With vdW-DF, we obtain for intermetallic TiPdZn2 (F-43m) a lowest optical phonon at the zone centre (negative if imaginary) of 136.9 cm⁻¹. With DFT (PBEsol), we obtain for CrGa (Cmcm) a lowest optical phonon at the zone centre (negative if imaginary) of 55.53 cm⁻¹. Calculations on CuAgAl2Se2Te2 (P1) with PET-OMat-S (machine-learned potential) yield a lowest optical phonon at the zone centre (negative if imaginary) of 40.14 cm⁻¹. With hybrid DFT (HSE06), we obtain for Cd4MgHgSe5Te (Cm) a lowest optical phonon at the zone centre (negative if imaginary) of 26.10 cm⁻¹.